Relaxed structures from a DFT study of an ordered monolayer of the thiol C8H18S (R-SH → RS* + ½ H2, R = octyl) on bare W(110)

They can include metastable forms, forms that only their symmetry keeps from distorting, and reference structures, such as a clean host or a free molecule. Many lattices were held, and may come from another functional. Learned potentials proposed many of the starting structures, and made any amorphous part.

A slab (8 C, 17 H, 1 S and 16 W atoms), relaxed in rev-vdW-DF2 with the first 8 atoms held:
42
Lattice="5.4756 0 0 -1.8252 5.1624 0 0 0 36" pbc="T T F"
W 0.913 1.291 1
W 3.65 1.291 1
W 0 3.872 1
W 2.738 3.872 1
W 0 0 3.235
W 2.738 0 3.235
W -0.913 2.581 3.235
W 1.825 2.581 3.235
W 0.912 1.294 5.504
W 3.637 1.296 5.464
W 0 3.872 5.49
W 2.737 3.868 5.504
W 5.447 0.028 7.636
W 2.728 0.021 7.716
W 1.87 2.55 7.696
W 4.538 2.589 7.72
S 0.447 3.52 9.52
H 0.559 0.769 10.503
H 2.272 2.6 10.857
C 1.2 2.738 11.073
C 0.494 1.434 11.387
H 4.89 1.618 11.553
H 1.077 3.494 11.866
H 4.088 3.897 12.086
H 2.173 0.527 12.405
C 1.101 0.73 12.603
C -1.441 4.588 12.951
H 2.956 4.796 13.103
H 1.077 1.406 13.479
H 3.949 1.9 13.729
H 0.203 3.709 14.053
C -0.877 3.912 14.2
C 3.888 2.613 14.574
H 2.808 2.815 14.721
H -0.934 4.616 15.052
H 1.962 5.09 15.377
H 0.054 1.755 15.689
C 4.451 1.955 15.835
C 3.729 0.659 16.201
H 2.66 0.846 16.399
H 4.386 2.669 16.677
H 4.158 0.188 17.099
